Calculated properties

Compound; Case; Method; Remark; net energy change of the relaxed slab plus any departed species at rest, relative to the pristine slab and the free projectile [eV]
(100)-oriented Si slab with a 2×1 reconstruction and every dimer atom singly terminated by Br; one impact of a neutral 25 eV Kr atom, incident along the normal, aimed at a point 0.1 Å from the highest Si atom, on a line that passes 0.77 Å from Br 2.1 Å above the top and 0.10 Å from Si at the top, slab at 0 K; PBEsol on r2SCAN geometries; "not checked against measurements; one trajectory, not a mean"; 4.81